Calculated properties

Within PBEsol, trigonal Ti₂Te₃ (P3̄1c, no. 163) is found to have a density of states within about 0.4 eV of the Fermi level of 0.706 states/eV per atom. Within PBE, tetragonal W₅Si₃ (I4/mcm, no. 140) (+1% uniaxial strain along [001]) is found to have a density of states within about 0.4 eV of the Fermi level of 0.567 states/eV per atom. Within r2SCAN, hexagonal Hf₄C₃Si (P6₃/mmc, no. 194) (on the lattice of Ta4C3Si) (remark: doubtful) is found to have a density of states within about 0.4 eV of the Fermi level of 0.156 states/eV per atom. Within PBE+D3(BJ), monoclinic MoWTe₄ (P2₁/m, no. 11) (-2.4% uniaxial strain along [010]) is found to have a density of states within about 0.4 eV of the Fermi level of 0.347 states/eV per atom, an energy relative to the unstrained cell of 4.452 meV/atom and a uniaxial stress, positive in tension of -2.038 GPa. Within PBE, monoclinic CoFeB₂ (P2₁/m, no. 11) is found to have a density of states within about 0.4 eV of the Fermi level of 0.700 states/eV per atom, a spin polarisation near the Fermi level of -48.98 % and a largest spin moment on one atom of 1.054 μB. trigonal ReSnW₂S₈ (P3m1, no. 156) was studied in rVV10, where its density of states within about 0.4 eV of the Fermi level equals 0.276 states/eV per atom. SnSeClI (Cm) was studied in r2SCAN, where its density of states within about 0.4 eV of the Fermi level equals 0.208 states/eV per atom. trigonal Ge₂InBiTe₅ (P3̄m1, no. 164) was studied in rev-vdW-DF2, where its density of states within about 0.4 eV of the Fermi level equals 0.232 states/eV per atom. monoclinic InGa₆YN₈ (C2/m, no. 12) (at 12 GPa) was studied in LDA, where its density of states within about 0.4 eV of the Fermi level equals 0.044 states/eV per atom. orthorhombic W₂VTiN₂ (C222₁, no. 20) was studied in revTPSS, where its density of states within about 0.4 eV of the Fermi level equals 0.436 states/eV per atom. Within PBEsol, tetragonal Mo₅B₂Si (I4/mcm, no. 140) (at 5 GPa) is found to have a density of states within about 0.4 eV of the Fermi level of 0.608 states/eV per atom. trigonal Ga₃B₃N₅As (P3m1, no. 156) was studied in LDA, where its density of states within about 0.4 eV of the Fermi level equals 0.120 states/eV per atom. orthorhombic VCrSe₄ (Imma, no. 74) (at 0.5 GPa) was studied in PBE, where its density of states within about 0.4 eV of the Fermi level equals 0.678 states/eV per atom, its spin polarisation near the Fermi level equals 63.58 % and its largest spin moment on one atom equals 2.516 μB. Within vdW-DF-cx, trigonal Bi₂Te (P3̄m1, no. 164) (on the lattice of Bi2Se) is found to have a density of states within about 0.4 eV of the Fermi level of 0.455 states/eV per atom. cubic CdMn (Pm3̄m, no. 221) was studied in revTPSS, where its density of states within about 0.4 eV of the Fermi level equals 0.571 states/eV per atom and its largest spin moment on one atom equals 3.800 μB. monoclinic Ni₆ScC₂Te₂ (Pm, no. 6) (-1.2% biaxial strain in the (100) plane) was studied in PBEsol, where its density of states within about 0.4 eV of the Fermi level equals 0.556 states/eV per atom, its energy relative to the unstrained cell equals 1.663 meV/atom and its mean in-plane stress, positive in tension equals -1.585 GPa.